Computed values

Ti5Si3 (space group No. 193), tin impurity atoms dissolved, chemical-potential range limited by precipitation of the pure elements or by vacancies forming spontaneously, without other compounds as competing phases by PBEsol on r2SCAN geometries (remark: the same calculation in r2SCAN missed its lab check; this route is in doubt) → activation energy for Ti-vacancy-mediated diffusion at equilibrium under Ti-rich conditions, referenced to the most stable site 7.94 eV, equilibrium activation energy Q for diffusion via Ti vacancies in the Si-rich limit, measured from its lowest-energy site 3.91 eV
Ti2N (space group P42/mnm), dissolved Sn, rich limits set by the pure elements or spontaneous vacancies, ignoring other compounds by PBEsol on r2SCAN geometries (remark: the same calculation in r2SCAN missed its lab check; this route is in doubt) → activation energy for Ti-vacancy-mediated diffusion at equilibrium under Ti-rich conditions, referenced to the most stable site 5.14 eV, equilibrium activation energy Q for diffusion via Ti vacancies in the N-rich limit, measured from its lowest-energy site 2.93 eV